Within HSE06 on r²SCAN+rVV10 geometries, polar o-HfO₂ with 9.38% of the cations replaced by Cd and 4.69% of the O sites left vacant as compensation (no applied stress, one quasirandom Hf₂₉Cd₃O₆₁ supercell, single-domain homogeneous reversal, Pbcm-mediated, O crossing from one side of the cation planes to the other) (remark: includes an atom's hop to another site) is found to have a calculated E_g (at the transition state) of 4.61 eV.
Within rev-vdW-DF2, the reaction NHN* → N2* + H* on Cu(111) (remark: not checked against measurements) is found to have a reaction energy for separately adsorbed reactants and products of -1.45 eV.
Within ωB97M-V/SMD//B3LYP-D4 with 12 explicit outer waters plus a DLPNO-CCSD(T) correction found without them, the formation of [SnF₂(OH)₄]²⁻ from [SnF(OH)₅]²⁻ and HF in aqueous solution with release of H₂O (remark: not checked against measurements, and ωB97M-V/SMD's mean absolute error on binding constants is 1.8 log units) is found to have a log K_eq at 25 °C of 6.4.
Cl occupying Al sites at the coincidence-lattice interface of Al₃Sc(111) against N-terminated TiN(111) (substituting on the most compressed Al site, one solute atom per 0.87 nm², matched at 1:4 surface cells, rotated by 0°, TiN strained by -3.4% and -3.4%) was studied in r2SCAN (remark: not checked against measurements; an idealized interface, with no sites tried inside the TiN), where its E_seg vs. substitutional solute in bulk Al₃Sc (E_seg < 0: segregation favored) equals -0.88 eV.
a free pair of neutral zinc and yttrium atoms (lowest electronic state found, unrestricted calculation) was studied in scalar-relativistic CCSD(T) (remark: unlike r2SCAN's), where its number of excess majority-spin electrons at a distance of 0.6 Å equals 3, its number of excess majority-spin electrons at a distance of 1.2 Å equals 1, its number of excess majority-spin electrons at a distance of 1.3 Å equals 1, its number of excess majority-spin electrons at a distance of 1.4 Å equals 1 and its number of excess majority-spin electrons at a distance of 2.6 Å equals 1.
Within ωB97M-V//ωB97X-D3(BJ), the gas-phase dissociation W(tBu)Cl5⁺ (rearranged) → WCl5 + tBu⁺ (remark: not checked against measurements) is found to have a fragmentation energy at 0 K of 0.49 eV.
Within scalar-relativistic ωB97M-V, a free pair of neutral argon and lutetium atoms (lowest electronic state found, relative to the separated-atom limit) (remark: not checked against measurements) is found to have an interatomic potential at 1.3 Å of 44.10 eV, an interatomic potential at 1.4 Å of 30.83 eV, an interatomic potential at 1.5 Å of 21.65 eV, an interatomic potential at 1.6 Å of 15.22 eV, an interatomic potential at 1.8 Å of 7.503 eV and an interatomic potential at 2 Å of 3.750 eV.
Within r²SCAN+rVV10, polar orthorhombic (Pca21) HfO2 with Nd on 6.25% of the cation sites and compensating vacancies on 1.56% of the O sites ((111) film at +2% biaxial strain, one quasi-random Hf30Nd2O63 cell) is found to have a mean Nd charge state from Bader partitioning, positive for electron loss of 2.21 e, a mean Hf charge state from Bader partitioning, positive for electron loss of 2.73 e and a mean O charge state from Bader partitioning, positive for electron loss of -1.37 e.
Within HISS, an undercoordinated In with one dangling bond, two bonds to As and one to O near the interface of HfO₂-capped, In-terminated InAs(001) (0.3 Å into the InAs from interface 1, the upper cation-terminated (001) face of InAs against HfO2, total charge +1, reaction: In-H + H on an anion → bare In + H2) (remark: one path at one site in one model; the atom ends bonded to another, not bare; an end point may not be fully relaxed; not checked against measurements) is found to have a reverse reaction barrier of 0.19 eV and an energy of the final state relative to the initial state of 0.76 eV.
Within r²SCAN+rVV10, Hf(OEt)4 adsorbed on amorphous SiO2 with 4.1 OH per nm² (coverage 0.34 per nm², intact) (remark: one small patch, and a learned potential made the glass; the surface is metastable, as it has a lower form; at best metastable, as a reacted form is lower in r2SCAN+rVV10) is found to have a shortest adsorbate–surface Hf–O distance of 2.37 angstrom, a length of the shortest O-H···O H-bond, measured from the surface H atom to the acceptor of 1.53 angstrom, a largest Δr(Hf–O) upon adsorption of 0.085 angstrom and a largest Δr(C–O) upon adsorption of 0.038 angstrom.
Within CCSD(T)//ωB97X-D3(BJ), the gas-phase ion-pair formation e⁻ + MeSO3H → CH2SO2OH⁺ (as loosely held pieces) + H⁻ + e⁻ (parent molecule: methanesulfonic acid) (remark: not checked against measurements; DFT may falsely share the charge between the ion's pieces) is found to have a thermochemical threshold E_th(0 K) of 10.48 eV.
gaseous IrOF⁻ (doublet, anion of: fluorooxoiridium) was studied in ωB97X-D3(BJ), where its d(Ir–O) equals 1.704 angstrom, its d(Ir–F) equals 1.915 angstrom and its F–Ir–O angle equals 180 °.